DFT results

| Formula | Symmetry | Method | Remark | net spin moment [μ_B/atom] |
|---|---|---|---|---|
| Cu2BeSiS4 | I-4 | r²SCAN | - | 0.00 |
| CsAgWSe4 | I-4 | HSEsol | - | 0.00 |
| RuVO4 | Cc | r²SCAN | the magnetic order is undecided | 0.00 |
| NaCu3S3 | P-6m2 | GGA-PBEsol | - | 0.00 |
| CsYCdSe3 | Cmcm | r²SCAN | - | 0.00 |
| YSi | Pnma | r²SCAN | - | 0.00 |
| NaLiFe2Se4 | I-4 | r²SCAN+rVV10 | - | 0.00 |
| CeNbO4 | I41/a | GGA-PBE | - | 0.17 |
| LaTiOsO6 | P312 | r²SCAN | - | 0.00 |
| PtSnBr6 | R3 | rev-vdW-DF2 | - | 0.00 |
| Rb2CrVCl6 | I4/m | r²SCAN+U+rVV10 | - | 0.00 |
| TaNTe | Pmmn | r²SCAN+rVV10 | - | 0.00 |
| Ca5Mn3O8 | F222 | r²SCAN+rVV10 | - | 0.00 |
| Tl2Cu3O4 | Cmmm | r²SCAN+rVV10 | - | 0.00 |
| TaNiIr | P21/m | r²SCAN | - | 0.00 |
| MgGeAs2 | I-42d | r²SCAN+rVV10 | - | 0.00 |
| K2CaTa2O7 | I4/mmm | r²SCAN | - | 0.00 |
| Cs2CO3 | P63/mmc | r²SCAN | - | 0.00 |
| MgNiPt2 | I4/mmm | GGA-PBE | - | 0.27 |
| Re6OsPd | P-6m2 | r²SCAN | - | 0.00 |
| ordered AgI0.75Br0.25 | I4/mmm | r²SCAN+rVV10 | - | 0.00 |
| Lu2Fe3Al | P63/mmc | r²SCAN | - | 0.00 |
| NaV2F6 | P312 | PBE+U | the magnetic order is undecided | 0.56 |
| AsO2Cl3 | P21 | r²SCAN+D4 | - | 0.00 |